## Al2O3 on As-terminated GaAs(001), added Cl atom (bonded to 1 Al at 2.32 Å; 0.2 Å into the GaAs from the interface) at an As dangling bond (backed by two Ga) with added Cl (charge 0; 0.5 Å into the GaAs from the interface) in a stack
HSE06 results
remark: one small model of the interface; the passivant doesn't stay bonded at the defect; the defect has rebonded away from its first site
ground-state intrinsic atomic orbital charge q_IAO of Cl: -0.33 e